Al2ZnPtY (I4mm), neutral H interstitial, pure-element reservoirs, 25-atom supercell by DFT-PBEsol -> formation energy 0.07 eV
In3CuCa3Si2 (P31m), neutral vacant Si site, pure-element reservoirs, 27-atom supercell by DFT-r2SCAN -> formation energy 0.70 eV
Mn3V2Ta (P4/mmm), neutral vanadium-on-Mn antisite defect (next to 6 Mn and 8 V), pure-element reservoirs, 24-atom supercell by r2SCAN+rVV10 -> formation energy 0.33 eV
InAlPAs (I212121), neutral F interstitial, 32-atom cell, from the pure elements by DFT-HSE06 (remark: doubtful: it includes the strain energy of another functional's geometry) -> formation energy -1.58 eV
ordered Ta0.125Nb0.875 (I4/mmm), neutral vacant Nb site (site 1 of 3), Ta-rich environment, 32 atoms per supercell by r2SCAN+rVV10+SOC -> formation energy 3.18 eV
cubic double perovskite TaGaSr2O6, neutral vacant O site, pure-element reservoirs, 40-atom supercell by MS-PBEl (remark: doubtful: it includes the strain energy of another functional's geometry) -> formation energy 5.18 eV
Al2AuTi (P4/mmm), neutral vacant Au site, pure-element reservoirs, 32-atom supercell by DFT-HSE06 (remark: doubtful: it includes the strain energy of another functional's geometry) -> formation energy 2.72 eV
ZnFe2MnN (P4/mmm), neutral Mn-on-Zn antisite defect, pure-element reservoirs, 30-atom supercell by DFT-HSE06 (remark: doubtful: it includes the strain energy of another functional's geometry) -> formation energy 0.63 eV
InCuNi4 (F-43m), neutral N interstitial, pure-element reservoirs, 24-atom supercell by DFT-r2SCAN (remark: not the ground state; doubtful) -> formation energy 1.11 eV
CaZnGe (P31m), neutral Zn-on-Ge antisite (3-fold site), 27-atom cell, from the pure elements by DFT-PBEsol -> formation energy 1.32 eV
Zn4Mg2SSe5 (P3m1), neutral Zn-on-Mg antisite defect (site 1 of 2), pure-element reservoirs, 48-atom supercell by BEEF-vdW -> formation energy 1.12 eV
CuLi4Cl5 (R3m), neutral vacant Cl site (site 4 of 5), pure-element reservoirs, 40-atom supercell by DFT-HSE06 (remark: doubtful: it includes the strain energy of another functional's geometry) -> formation energy 4.84 eV
Sc2Ba2Sb2P (I4/mmm), neutral Sc-on-Sb antisite defect, pure-element reservoirs, 35-atom supercell by DFT-r2SCAN -> formation energy 4.59 eV
ordered Hf2BiAs0.5P0.5 (P-3m1), neutral native P interstitial, pure-element reservoirs, 32-atom supercell by DFT-HSE06 (remark: doubtful: it includes the strain energy of another functional's geometry) -> formation energy 2.84 eV
ordered SrPd2Ga1.5Al0.5 (P-4m2), neutral Pd-on-Ga antisite defect (4-fold site), pure-element reservoirs, 40-atom supercell by DFT-r2SCAN -> formation energy 0.40 eV
Pb7STe6 (C2/m), neutral native S interstitial, pure-element reservoirs, 42-atom supercell by DFT (LDA) -> formation energy 1.01 eV
TlCuTiTe3 (P-1), neutral Tl-on-Te antisite (next to 3 Ti), 36-atom cell, from the pure elements by r2SCAN+rVV10 -> formation energy 1.94 eV
Al2In6N5P3 (Cm), neutral vacant In site (site 6 of 6), pure-element reservoirs, 32-atom supercell by r2SCAN+SOC (remark: doubtful: it includes the strain energy of another functional's geometry) -> formation energy 5.89 eV
ordered Hf0.6Ti0.4Se2 (P-3m1), neutral vacant Hf site (site 1 of 2), pure-element reservoirs, 45-atom supercell by rVV10 -> formation energy 6.50 eV
PdNbTa (P4/nmm), neutral Nb-on-Ta antisite defect, pure-element reservoirs, 24-atom supercell by PET-MAD-S 1.6 (machine-learned potential) -> formation energy 0.03 eV
SnTaS3Se (P3m1), neutral vacant S site (site 2 of 3), pure-element reservoirs, 24-atom supercell by rVV10 -> formation energy 1.44 eV
PtTe2 (Pa-3), neutral Te interstitial, 24-atom cell, Pt-rich by PET-OMat-S (machine-learned potential) -> formation energy 3.55 eV
Pb7S3SeTe3 (Cm), neutral vacant Pb site (site 6 of 7), pure-element reservoirs, 42-atom supercell by DFT-r2SCAN (remark: doubtful) -> formation energy 2.39 eV
NbTa2Hf3C6 (P-1), neutral vacant Hf site (site 1 of 2), pure-element reservoirs, 24-atom supercell by PET-OMAD-S (machine-learned potential) -> formation energy 7.03 eV
Sc4AsBi3 (Cmmm), neutral vacant Bi site (site 1 of 2), pure-element reservoirs, 32-atom supercell by PET-OMAD-S (machine-learned potential) -> formation energy 2.20 eV
In4AgSbSe8 (R3m), neutral vacant Se site (next to 3 In and 1 Sb), pure-element reservoirs, 28-atom supercell by DFT-PBEsol -> formation energy 1.10 eV
ZnCs4As2 (R-3m), neutral vacant Zn site, pure-element reservoirs, 28-atom supercell by DFT (LDA) (remark: doubtful: it includes the strain energy of another functional's geometry) -> formation energy 1.73 eV
Mg2HfO4 (Fd-3m), neutral Mg vacancy, 28-atom cell, from the pure elements by DFT-PBEsol -> formation energy 9.32 eV
Zr4GeSi (P4/mcc), neutral H interstitial, 24-atom cell, from the pure elements by DFT-HSE06 (remark: doubtful: it includes the strain energy of another functional's geometry) -> formation energy -1.07 eV
Pd2PtY3Mg3 (P31m), neutral Pt-on-Y antisite defect, pure-element reservoirs, 54-atom supercell by DFT-HSE06 (remark: doubtful: it includes the strain energy of another functional's geometry) -> formation energy 0.87 eV
HfTi3CN3 (Amm2), neutral native C interstitial, pure-element reservoirs, 32-atom supercell by WC (remark: doubtful: it includes the strain energy of another functional's geometry) -> formation energy 5.12 eV
PdYBC (P4/nmm), neutral Pd-on-Y antisite defect, pure-element reservoirs, 32-atom supercell by DFT-PBEsol -> formation energy 4.85 eV